When trigonal Cu₂Ni₄PtCo (P3m1) (under 5 GPa) is calculated with DFT-PBEsol, the a is 2.531 Å, the c-axis lattice parameter is 32.36 Å, the density ρ is 11.39 g/cm^3, the avg. NN distance r_NN is 2.438 Å, the minimum first-shell coordination distance d_min of Ni is 2.390 Å and the distance from nickel to the furthest atom in its first coordination sphere is 2.635 Å.
We ran DFT (LDA) on rhombohedral InZnScO₄ (R3m) (+2% equibiaxial strain in (0001)) and found that its total energy per atom referenced to zero strain is 9.788 meV/atom and its average in-plane stress (σ_xx + σ_yy)/2 (tensile > 0) is 6.123 GPa.
We ran DFT-r2SCAN on cubic ZnNi₂Si (Fm3̄m) and found that its C44 is 98.46 GPa and its Poisson's ratio (Voigt–Reuss–Hill average) is 0.378.
We ran DFT-PBEsol on B3 aluminum monophosphide (+2% equibiaxial strain in (001)) and found that its mean atomic volume is 20.8 A^3/atom.
We ran DFT-r2SCAN on trigonal TiSiC₂ (P3m1) (remark: doubtful) and found that its effective mass of electrons is 0.95 m0.
When rhombohedral ordered InGa₀.₅Al₀.₅O₃ (R3) (-1.5% axial strain in the [11̄00] direction) is calculated with DFT-PBEsol, the effective mass of electrons is 0.23 m0.
When FeCl2 (Fm-3m) is calculated with DFT-PBE (remark: not the ground state; doubtful: the average over energy may be far from the value at the Fermi level itself, and can even change the other way), the D(E) averaged from about 0.2 eV below to about 0.2 eV above E_F is 1.767 states/eV per atom.
We ran LDA+SOC on 1T-HfSe2 (P-3m1) (remark: doubtful: it includes the strain energy of another functional's geometry) and found that its heat of formation is -1.31 eV atom⁻¹.